Q: What does r2SCAN meta-GGA give for Na$_2$TlIn$_6$ (space group R-3m)?
A: The V$_{zz}$(Na) is 0.19 ×10²¹ V/m², the η of the EFG at Na is 0.00, the magnitude of the Na quadrupole coupling constant is 0.482 MHz, the highest nuclear quadrupole resonance frequency of sodium is 0.241 MHz, the V$_{zz}$(Tl) is -4.01 ×10²¹ V/m² and the η of the EFG at Tl is 0.00.

Q: What does r2SCAN meta-GGA give for LaPtGe (space group Imm2)?
A: The V$_{zz}$(Ge) is 9.54 ×10²¹ V/m², the η of the EFG at Ge is 0.08, the magnitude of the Ge quadrupole coupling constant is 45.2 MHz and the highest nuclear quadrupole resonance frequency of germanium is 7.53 MHz.

Task: estimate the r2SCAN meta-GGA result for Ag$_3$HfF$_8$ (space group Pm-3m).
Answer: V$_{zz}$(Ag) -8.35 ×10²¹ V/m², η of the EFG at Ag 0.00, V$_{zz}$(Hf) 0.00 ×10²¹ V/m², V$_{zz}$(F) 4.18 ×10²¹ V/m² and η of the EFG at F 0.00

Q: What does r2SCAN meta-GGA give for GdPdSn (space group Pnma)?
A: The V$_{zz}$(Gd) is 2.21 ×10²¹ V/m², the η of the EFG at Gd is 0.82, the magnitude of the Gd quadrupole coupling constant is 67.9 MHz, the highest nuclear quadrupole resonance frequency of gadolinium is 37.6 MHz, the V$_{zz}$(Pd) is 4.62 ×10²¹ V/m² and the η of the EFG at Pd is 0.39.

Q: What does r2SCAN meta-GGA give for Mn$_2$Pt$_4$Cu$_3$ (space group C2/m)?
A: The V$_{zz}$(Mn) is 2.28 ×10²¹ V/m², the η of the EFG at Mn is 0.80, the magnitude of the Mn quadrupole coupling constant is 18.2 MHz and the highest nuclear quadrupole resonance frequency of manganese is 4.97 MHz.

Task: estimate the r2SCAN+rVV10 result for K$_2$AgRhCl$_6$ (space group P-3m1).
Answer: V$_{zz}$(K) 0.73 ×10²¹ V/m², η of the EFG at K 0.00, magnitude of the K quadrupole coupling constant 1.07 MHz, highest nuclear quadrupole resonance frequency of potassium 0.533 MHz, V$_{zz}$(Ag) -3.25 ×10²¹ V/m² and η of the EFG at Ag 0.00

Task: estimate the r2SCAN meta-GGA result for Sr$_2$ScZn$_3$Sn$_4$ (space group P-4m2).
Answer: V$_{zz}$(Sr) -1.39 ×10²¹ V/m², η of the EFG at Sr 0.07, magnitude of the Sr quadrupole coupling constant 10.2 MHz, highest nuclear quadrupole resonance frequency of strontium 1.70 MHz, V$_{zz}$(Sc) -1.75 ×10²¹ V/m² and η of the EFG at Sc 0.00

Task: estimate the r2SCAN+U result for La$_2$MnO$_5$ (space group P2$_1$/c).
Answer: V$_{zz}$(Mn) 4.84 ×10²¹ V/m², η of the EFG at Mn 0.14, magnitude of the Mn quadrupole coupling constant 38.6 MHz and highest nuclear quadrupole resonance frequency of manganese 11.5 MHz

Task: estimate the r2SCAN meta-GGA result for CaNi$_2$GeN (space group Cmcm).
Answer: V$_{zz}$(N) -1.93 ×10²¹ V/m², η of the EFG at N 0.30, magnitude of the N quadrupole coupling constant 0.954 MHz and highest nuclear quadrupole resonance frequency of nitrogen 0.788 MHz

Q: What does r2SCAN meta-GGA give for Cu3Si (space group Pmmn)?
A: The V$_{zz}$(Si) is 0.86 ×10²¹ V/m² and the η of the EFG at Si is 0.72.

Task: estimate the r2SCAN meta-GGA result for Ti$_8$FeGa$_2$ (space group Immm).
Answer: V$_{zz}$(Fe) 6.12 ×10²¹ V/m², η of the EFG at Fe 0.35, V$_{zz}$(Ga) -2.48 ×10²¹ V/m², η of the EFG at Ga 0.93, magnitude of the Ga quadrupole coupling constant 10.2 MHz and highest nuclear quadrupole resonance frequency of gallium 5.81 MHz

Task: estimate the r2SCAN meta-GGA result for Sc$_6$NbIn$_5$ (space group Cmmm).
Answer: V$_{zz}$(Nb) 3.48 ×10²¹ V/m², η of the EFG at Nb 0.57, magnitude of the Nb quadrupole coupling constant 26.9 MHz and highest nuclear quadrupole resonance frequency of niobium 4.36 MHz

Task: estimate the r2SCAN meta-GGA result for BaCu (space group Pnma).
Answer: V$_{zz}$(Ba) -8.87 ×10²¹ V/m², η of the EFG at Ba 0.89, magnitude of the Ba quadrupole coupling constant 50.6 MHz, highest nuclear quadrupole resonance frequency of barium 28.4 MHz, V$_{zz}$(Cu) -4.54 ×10²¹ V/m² and η of the EFG at Cu 0.75

Task: estimate the r2SCAN meta-GGA result for Zr$_4$C$_2$S (space group R-3m).
Answer: V$_{zz}$(C) 0.17 ×10²¹ V/m², η of the EFG at C 0.00, V$_{zz}$(S) 2.22 ×10²¹ V/m², η of the EFG at S 0.00, magnitude of the S quadrupole coupling constant 3.73 MHz and highest nuclear quadrupole resonance frequency of sulfur 1.86 MHz

Task: estimate the r2SCAN+U result for the indium uranium chloride In2UCl6 (space group P21/c, #14).
Answer: V$_{zz}$(In) -0.78 ×10²¹ V/m², η of the EFG at In 0.76, magnitude of the In quadrupole coupling constant 14.5 MHz and highest nuclear quadrupole resonance frequency of indium 2.30 MHz

Task: estimate the r2SCAN+U result for BaFe$_2$(P$_2$O$_7$)F$_2$ (space group Pmmn).
Answer: V$_{zz}$(P) 5.63 ×10²¹ V/m², η of the EFG at P 0.16, V$_{zz}$(F) 2.70 ×10²¹ V/m² and η of the EFG at F 0.96

Task: estimate the r2SCAN meta-GGA result for ZrNiSi2 (space group Immm).
Answer: V$_{zz}$(Ni) -1.27 ×10²¹ V/m², η of the EFG at Ni 0.72, magnitude of the Ni quadrupole coupling constant 4.99 MHz and highest nuclear quadrupole resonance frequency of nickel 2.71 MHz

Task: estimate the r2SCAN+rVV10 result for Hg$_3$In$_2$Se$_5$S (space group R3).
Answer: V$_{zz}$(S) 4.96 ×10²¹ V/m², η of the EFG at S 0.00, magnitude of the S quadrupole coupling constant 8.33 MHz and highest nuclear quadrupole resonance frequency of sulfur 4.16 MHz

Q: What does r2SCAN meta-GGA give for Y$_2$Co$_3$Ga$_4$ (space group Fmmm)?
A: The V$_{zz}$(Y) is -5.50 ×10²¹ V/m², the η of the EFG at Y is 0.02, the V$_{zz}$(Ga) is -6.90 ×10²¹ V/m², the η of the EFG at Ga is 0.33, the magnitude of the Ga quadrupole coupling constant is 28.5 MHz and the highest nuclear quadrupole resonance frequency of gallium is 14.5 MHz.

Task: estimate the r2SCAN meta-GGA result for Y6BiO12 (space group R-3).
Answer: V$_{zz}$(Y) -6.94 ×10²¹ V/m², η of the EFG at Y 0.51, V$_{zz}$(Bi) 20.4 ×10²¹ V/m², η of the EFG at Bi 0.33, magnitude of the Bi quadrupole coupling constant 208 MHz and highest nuclear quadrupole resonance frequency of bismuth 34.4 MHz

Q: What does r2SCAN meta-GGA give for Tutton salt K$_2$Mg(SeO$_4$)$_2$·6H$_2$O?
A: The V$_{zz}$(K) is 0.76 ×10²¹ V/m², the η of the EFG at K is 0.74, the magnitude of the K quadrupole coupling constant is 1.11 MHz, the highest nuclear quadrupole resonance frequency of potassium is 0.601 MHz, the V$_{zz}$(Mg) is -1.17 ×10²¹ V/m² and the η of the EFG at Mg is 0.19.

Task: estimate the r2SCAN meta-GGA result for PbY2Si2S8 (space group Cc).
Answer: V$_{zz}$(Pb) 17.9 ×10²¹ V/m² and η of the EFG at Pb 0.49

Q: What does r2SCAN meta-GGA give for FeNi$_2$InN (space group P4/mmm)?
A: The V$_{zz}$(Fe) is -2.94 ×10²¹ V/m², the η of the EFG at Fe is 0.00, the V$_{zz}$(Ni) is 3.25 ×10²¹ V/m², the η of the EFG at Ni is 0.31, the magnitude of the Ni quadrupole coupling constant is 12.7 MHz and the highest nuclear quadrupole resonance frequency of nickel is 6.47 MHz.

Task: estimate the r2SCAN meta-GGA result for La$_2$NiPt$_3$Ga$_4$ (space group P-4m2).
Answer: V$_{zz}$(La) 5.16 ×10²¹ V/m², η of the EFG at La 0.24, magnitude of the La quadrupole coupling constant 25.7 MHz, highest nuclear quadrupole resonance frequency of lanthanum 5.47 MHz, V$_{zz}$(Ni) 2.20 ×10²¹ V/m² and η of the EFG at Ni 0.00